{"compound": "Fe2 Os1 Ru1 Sn2 Zr2", "space_group": "P-42m", "method": "AM05", "remark": "doubtful: it includes the strain energy of another functional's geometry", "energy relative to the composition-weighted average of ZrRuFeSn and ZrOsFeSn in their P-43m forms [meV atom⁻¹]": -0.463}
{"compound": "Zr4RuOs3Fe4Sn4", "space_group": "P-43m", "method": "HISS", "energy relative to the composition-weighted average of ZrRuFeSn and ZrOsFeSn in their P-43m forms [meV atom⁻¹]": -7.404}
{"compound": "Fe4 Os1 Ru3 Sn4 Zr4", "space_group": "P-43m", "method": "AM05", "remark": "doubtful: it includes the strain energy of another functional's geometry", "energy relative to the composition-weighted average of ZrRuFeSn and ZrOsFeSn in their P-43m forms [meV atom⁻¹]": 0.610}